With EAM (force field), we obtain for D019 WCo3 (space group P63/mmc) (remark: without LO-TO splitting) a highest zone-center phonon frequency of 297 cm⁻¹.